Simulation summary

Ni8ScP2 (0 0 1) surface (space group C2/m), slab thickness = 20.2 Å
functional: r2SCAN
work function: 4.59 eV

TiZr4HfN6 (space group Pm), boron atom occupying a nitrogen lattice site (next to 2 Ti and 4 Zr), 1 out of 12
functional: r2SCAN
substitution energy: 2.20 eV

γ-H4NBr (space group P4/nmm), free-standing 2D crystal, number of layers: 1
functional: HSE06+D3
cleavage energy: 0.28 J/m2

PtZrS3Te (space group P3m1)
functional: HSE06
computed widest gap near the Fermi level: 0.573 eV
computed gap between filled and empty levels: 0.573 eV

CuAg3 (1 0 0) surface (space group P4/nmm), slab thickness = 8.5 Å
functional: r2SCAN
mean distance to the nearest neighbour: 2.678 Å
distance between the film's outermost nuclei: 7.213 Å
shortest distance between two atoms: 2.400 Å

Sc7Y3 (0 1 0) surface (space group C2/m), slab thickness = 9.4 Å
functional: BEEF-vdW
density of states within about 0.2 eV of the Fermi level: 2.571 states/eV per atom

CsCl-type iron monosilicide, gallium atom occupying a silicon lattice site, 1 out of 16
functional: PBEsol
substitution energy: 0.71 eV

RhZnSn (space group F-43m), neutral Rh-on-Zn antisite, 24-atom cell
functional: r2SCAN
density of states within about 0.4 eV of the Fermi level: 0.527 states/eV per atom